Mg-Ge co-doped wurtzite AlN with 16.7% Mg and 16.7% Ge on the cation sites, zero pressure, one Al32Mg8Ge8N48 SQS by HSE06 on r2SCAN+rVV10 geometries (remark: this method missed its lab check) → theoretical band gap (counting any defect levels) 3.54 eV